PBE gives monoclinic ordered Ta₀.₅Nb₁.₅GeSe (#5) an alloy formation enthalpy from the Imm2 parent compounds Nb₂GeSe and Ta₂GeSe of 1.571 meV/atom.